DFT results

DFT-r2SCAN predicts that substitutional O on the N site (O(N)) in In2NAs in R3m, No. 160 (at a (0001) biaxial strain of -2% (ordered structure's axes), site fraction 1/7) has a ΔE_sub of -2.30 eV. LAK gives substitutional Sb on the Ge site (Sb(Ge)) (next to 2 Si and 2 Sn) in SnSi2Ge3 in Cm, No. 8 (+2.4% (001) epitaxial strain, dopant fraction 1/15) (remark: doubtful: it includes the strain energy of another functional's geometry) a ΔE_sub of 0.89 eV. revPBE predicts that S substituting for As in In4AlGaP4As2 in P2 (1 in 4) (remark: doubtful: it includes the strain energy of another functional's geometry) has a ΔE_sub of 0.03 eV. DFT-PBEsol gives S substituting for N (next to 3 Al and 3 Sc) in YScAlN3 in P3m1 (1 in 12) (remark: doubtful: it includes the strain energy of another functional's geometry) a ΔE_sub of 1.00 eV. revPBE gives As substituting for O (site 3 of 5) in Mg2Zn3O5 in R3m (1 in 20) (remark: doubtful: it includes the strain energy of another functional's geometry) a ΔE_sub of 5.21 eV. PBE+D3 predicts that substitutional Pb on the Al site (Pb(Al)) (site 1 of 2) in Al4C3 in C2/m, No. 12 (+1.2% (11-20) epitaxial strain, dopant fraction 1/16) (remark: doubtful: it includes the strain energy of another functional's geometry) has a ΔE_sub of 5.47 eV. DFT (LDA) predicts that W substituting for Mo in Mo in Im-3m (1 in 32) has a ΔE_sub of -0.01 eV. MACE-MPA-0 (machine-learned potential) predicts that substitutional Cu on the Ca site (Cu(Ca)) in CaPbS2 in R-3m, No. 166 (1/7 substitution) has a ΔE_sub of 4.48 eV. SevenNet-0 (machine-learned potential) predicts that substitutional Sr on the K site (Sr(K)) in KMgP in P4/nmm, No. 129 (1/8 substitution) has a ΔE_sub of -0.74 eV. PBE+D3(BJ) predicts that substitutional S on the Br site (S(Br)) in K4Br3Cl in Im-3m, No. 229 (1/12 substitution) (remark: doubtful: it includes the strain energy of another functional's geometry) has a ΔE_sub of 3.15 eV. PBE+D3 gives Ga substituting for Al in α-AlF3 in R-3c (1 in 8) (remark: doubtful: it includes the strain energy of another functional's geometry) a ΔE_sub of 3.95 eV. MACE-MPA-0+D3(BJ) (machine-learned potential) gives substitutional Pt on the Co site (Pt(Co)) (site 4 of 4) in Co8GeSi7 in R3, No. 146 (1/16 substitution) a ΔE_sub of 0.71 eV. DFT-r2SCAN gives substitutional Ga on the Hg site (Ga(Hg)) (site 1 of 4) in CdHg3Te4 in Pmm2, No. 25 (1/12 substitution) (remark: doubtful) a ΔE_sub of 0.01 eV. PBE+D3(BJ) gives substitutional Bi on the Se site (Bi(Se)) (site 1 of 2) in WSeS in P-1, No. 2 (1/8 substitution) a ΔE_sub of 2.38 eV. SevenNet-l3i5 (machine-learned potential) predicts that substitutional Hg on the Al site (Hg(Al)) in B2 RuAl in Pm-3m, No. 221 (1/16 substitution) has a ΔE_sub of 3.23 eV. r2SCAN+rVV10 predicts that substitutional In on the Ge site (In(Ge)) in GeSb2Te4 in R3m, No. 160 (1/4 substitution) (remark: doubtful: it includes the strain energy of another functional's geometry) has a ΔE_sub of -0.60 eV. DFT-PBEsol gives substitutional P on the O site (P(O)) (site 1 of 3) in GeSi3O8 in Cmmm, No. 65 (1/16 substitution) a ΔE_sub of 8.72 eV. SevenNet-0+D3(BJ) (machine-learned potential) predicts that Ce substituting for Sn (site 1 of 2) in Sn3N4 in P31c (1 in 12) has a ΔE_sub of -3.00 eV. DFT-PBEsol predicts that substitutional N on the O site (N(O)) (6-fold site) in La2O3 in P-3m1, No. 164 (-1% (0001) epitaxial strain, dopant fraction 1/18) has a ΔE_sub of 5.36 eV. PBE+D3 predicts that substitutional Ge on the Al site (Ge(Al)) in GaAlN2 in Pmc2_1, No. 26 (1/8 substitution) (remark: doubtful: it includes the strain energy of another functional's geometry) has a ΔE_sub of 4.63 eV. DFT (LDA) gives substitutional Al on the Ge site (Al(Ge)) in GeSi4C in P3m1, No. 156 (1/4 substitution) (remark: doubtful: it includes the strain energy of another functional's geometry) a ΔE_sub of 0.05 eV. PET-OMat-S (machine-learned potential) gives substitutional As on the Se site (As(Se)) in Cd2SeTe in R3m, No. 160 (1/7 substitution) a ΔE_sub of 1.47 eV. PBE+D3 predicts that substitutional C on the N site (C(N)) in GaAlNAs in P3m1, No. 156 (1/9 substitution) (remark: doubtful: it includes the strain energy of another functional's geometry) has a ΔE_sub of 1.18 eV. PET-OMAD-S (machine-learned potential) gives substitutional Sn on the Sb site (Sn(Sb)) (next to 6 Sb) in BiSb3 in R3m, No. 160 (1/21 substitution) a ΔE_sub of -0.08 eV.